{"compound": "AlN (aluminum nitride)", "system": "substitutional germanium impurity at the aluminum site adjacent to a substitutional calcium impurity at the aluminum site, charge -1, spin 1/2, about C1 symmetry, nucleus: N with 3 Al at 1.88 to 1.90 Å and 1 Ge at 2.00 Å, 2.0 Å from the atom with the most spin", "method": "r²SCAN on HSE06 geometries", "remark": "this charge is never the stable one", "quadrupole coupling eQVzz/h of ¹⁴N [MHz]": 1.48, "net spin on the atom (in its Voronoi cell) [electrons]": 0.145}